DFT results

[PBE] Al6P2AsSb3 [Pmm2], Ru substituting for Al (site 5 of 6), 1 in 24: calculated energy separation between the highest filled and lowest empty states = 0.143 eV
[HSEsol] La1 O6 Ru1 Sc2 [R3]: calculated energy separation between the highest filled and lowest empty states = 0.169 eV, highest spin magnetic moment among all atomic sites = 0.850 μB
[mBJ] SnSiO4 [Cmmm], Bi substituting for Sn, 1 in 4: calculated energy separation between the highest filled and lowest empty states = 0.000 eV
[r2SCAN+rVV10] HfSiSe [Pmmn], under -1% of biaxial strain in the (100) plane: calculated energy separation between the highest filled and lowest empty states = 0.000 eV
[PBE] rocksalt SnTe [Fm3̄m], selenium substituting for tellurium (SeTe), 1 in 16: calculated energy separation between the highest filled and lowest empty states = 0.000 eV
[HSE06] Al6 C3 N2 [R3̄m], sulfur substituting for nitrogen (SN), 1 in 6: calculated energy separation between the highest filled and lowest empty states = 0.000 eV
[vdW-DF] Fe1 Ni1 Sb1 [R3m], silver substituting for nickel (AgNi), 1 in 8: calculated energy separation between the highest filled and lowest empty states = 0.000 eV
[PBE] S4 Se2 Sn2 Ti1 [Cm]: calculated energy separation between the highest filled and lowest empty states = 0.051 eV
[LDA] Ge4 S2 Se1 Te1 [Pm], gallium substituting for germanium (GaGe) (next to 2 S and 1 Se), 12.5% Ga: calculated energy separation between the highest filled and lowest empty states = 0.000 eV
[LDA] Al1 Ga1 In1 Sb3 [P3m1], neutral native antimony interstitial (Sbᵢ), 24-atom cell: calculated energy separation between the highest filled and lowest empty states = 0.000 eV
[rVV10] SnGe3SSe3 [Pm], Ga substituting for Ge (next to 1 S and 2 Se), 1 in 12: calculated energy separation between the highest filled and lowest empty states = 0.000 eV
[HSE06@PBE] S2 Se1 [C2], neutral interstitial lithium atom (Liᵢ), 24-atom cell: calculated energy separation between the highest filled and lowest empty states = 0.798 eV, total spin magnetic moment of the cell = 1 μB, highest spin magnetic moment among all atomic sites = 0.195 μB
[PBEsol] Al1 Ga1 In2 S6 [R3], molybdenum substituting for indium (MoIn) (site 1 of 2), 1 in 6 (remark: doubtful): calculated energy separation between the highest filled and lowest empty states = 0.000 eV, calculated largest energy gap near the Fermi level = 0.415 eV
[B3LYP] Br2 Cl1 Tl3 [P6̄m2], lead substituting for thallium (PbTl) (next to 6 Br), under -2.4% of biaxial strain in the (0001) plane (on the ordered crystal's own axes), 1 in 12: calculated energy separation between the highest filled and lowest empty states = 0.000 eV
[HSE06@PBE] alpha-Ga2O3 [R-3c], As substituting for O, 8.33% As: calculated energy separation between the highest filled and lowest empty states = 0.934 eV, total spin magnetic moment of the cell = 1 μB, highest spin magnetic moment among all atomic sites = 0.275 μB
[LDA] As6 Ga5 In1 [Cm]: calculated energy separation between the highest filled and lowest empty states = 0.000 eV
[LDA] In1 S1 [R3m], arsenic substituting for sulfur (AsS) (site 2 of 2), 1 in 14: calculated energy separation between the highest filled and lowest empty states = 0.000 eV
[PBE] Nb5 Sb6 Ta1 [Cm]: calculated energy separation between the highest filled and lowest empty states = 0.000 eV
[AM05] NaCuSe [Cmme], Ni substituting for Cu, under +0.8% of biaxial strain in the (110) plane, 1 in 8: calculated energy separation between the highest filled and lowest empty states = 0.000 eV
[PBE] Ge1 Sn3 Te4 [Cm], arsenic substituting for tellurium (AsTe) (site 2 of 3), under +1.2% of biaxial strain in the (10-10) plane ({211} on the underlying cubic axes), 25% As: calculated energy separation between the highest filled and lowest empty states = 0.000 eV, calculated largest energy gap near the Fermi level = 0.223 eV
[PBEsol] Ge1 Rb2 Se3 [C2/m], iodine substituting for selenium (ISe) (site 1 of 3), 16.7% I: calculated energy separation between the highest filled and lowest empty states = 0.000 eV
[PBEsol] GaAlAsSb [Pm], neutral Al vacancy (site 2 of 4), 32-atom cell: calculated energy separation between the highest filled and lowest empty states = 0.000 eV
[PBEsol] Mn1 O3 Sr1 [I4/mcm], neutral oxygen vacancy (VO) (site 1 of 2), 40-atom cell (remark: doubtful: the moment doesn't fit the electron count, so bands are partly filled on this k-mesh): calculated energy separation between the highest filled and lowest empty states = 0.000 eV
[r2SCAN] chalcopyrite CdGeAs₂: calculated energy separation between the highest filled and lowest empty states = 0.072 eV
[r2SCAN+D3(BJ)] S1 Se1 Sn1 [P6₃mc], antimony substituting for selenium (SbSe), under +1.6% of biaxial strain in the (0001) plane (on the ordered crystal's own axes), 1 in 8: calculated energy separation between the highest filled and lowest empty states = 0.000 eV
[r2SCAN] Ge2 Sb1 Sc1 Te5 [P3m1], phosphorus substituting for tellurium (PTe) (next to 3 Ge and 3 Sc), 20% P: calculated energy separation between the highest filled and lowest empty states = 0.000 eV
[PBE0] Cl1 Cu1 F1 H1 [R3m], cobalt substituting for copper (CoCu), under -1% of biaxial strain in the (0001) plane (on the ordered crystal's own axes), 1 in 8: calculated energy separation between the highest filled and lowest empty states = 2.587 eV, total spin magnetic moment of the cell = 2 μB, highest spin magnetic moment among all atomic sites = 1.874 μB
[PBE0] Ba1 O6 Sr1 Ti2 [R3m], nickel substituting for titanium (NiTi) (site 1 of 2), 1 in 8: calculated energy separation between the highest filled and lowest empty states = 2.347 eV
[LDA] zincblende InSb, neutral native indium interstitial (Inᵢ), 32-atom cell: calculated energy separation between the highest filled and lowest empty states = 0.000 eV
[PBE] Ge5 Sn3 [P3m1], neutral tin vacancy (VSn) (next to 4 Sn), 32-atom cell: calculated energy separation between the highest filled and lowest empty states = 0.000 eV
[rSCAN] spinel Sn₃N₄, neutral tin vacancy (VSn) (6-fold site), 28-atom cell: calculated energy separation between the highest filled and lowest empty states = 0.000 eV
[PBEsol] Hg1 S2 Te2 Zn3 [Cm], bromine substituting for tellurium (BrTe) (next to 1 Hg and 3 Zn), 25% Br: calculated energy separation between the highest filled and lowest empty states = 0.000 eV